Simulation summary

Crystal & Space group & System & Functional & Volume [Å³/atom] \\
\hline
AlB3N4 & R3m & at 1.5 GPa & rVV10 & 9.5 \\
Sr2HfSnO6 & P4/mcc & - & PBEsol & 13.3 \\